We ran rev-vdW-DF2//r2SCAN+rVV10 on the reaction Al(PMe3)2* + 3 F* → AlF3(PMe3)2(g) at the added Al atom (originally bonded to 5 F) on α-AlF₃(011̄2) carrying one AlF₃ adspecies (surface unit cell of 1.92 nm²) (remark: not checked against measurements; a state may be metastable) and found that its desorption energy of the etch product is 3.07 eV.
When the reaction HfBr3* + F* → Hf vacancy + HfFBr3(g) at a top Hf atom (originally bonded to 6 F) on HfF₄ surface with (100) orientation (surface unit cell of 1.52 nm²) is calculated with rev-vdW-DF2//r2SCAN+rVV10 (remark: not checked against measurements; a state may be metastable), the desorption energy of the etch product is 1.94 eV.
When the reaction Hf(OiPr)* + 3 F* → Hf vacancy + HfF3(OiPr)(g) at a top Hf atom (originally bonded to 6 F) on HfF₄ surface with (100) orientation (surface unit cell of 1.52 nm²) is calculated with HSE06-D3(BJ)//r2SCAN+rVV10 (remark: not checked against measurements), the desorption energy of the etch product is 3.74 eV.
We ran HSE06-D3(BJ)//r2SCAN+rVV10 on the reaction Al(CH3CN)* + 3 F* → Al vacancy + AlF3(CH3CN)(g) at a top Al atom (originally bonded to 3 O and 3 F) on fluorinated α-Al₂O₃(0001) with 15.3×10¹⁴ F/cm² (surface unit cell of 1.37 nm²) (remark: not checked against measurements; a state may be metastable) and found that its desorption energy of the etch product is 2.07 eV.